With TM, we obtain for InGa2AlP2As2 [Cm] an E_form of -0.31 eV per atom. With r²SCAN+D3(BJ), we obtain for InScS₃ [Cmc2₁] an E_form of -1.53 eV per atom. Calculations on cubic Laves phase Pt₂La with r²SCAN+rVV10 yield an E_form of -1.15 eV per atom. Calculations on Re₂VNb [Fm3̄m] with OFR2 yield an E_form of -0.32 eV per atom. Calculations on ordered NaSn₀.₅Ge₀.₅Te₂ [Fmm2] with r2SCAN meta-GGA yield an E_form of -0.47 eV per atom. With rVV10, we obtain for HfTi4S10 [C2/m] an E_form of -1.48 eV per atom. With GGA-PBEsol, we obtain for Al₂InCo₃ [P4/mmm] an E_form of -0.35 eV per atom. Calculations on SnRb₂H₆ [P3̄m1] with RPA@r²SCAN yield an E_form of -0.04 eV per atom.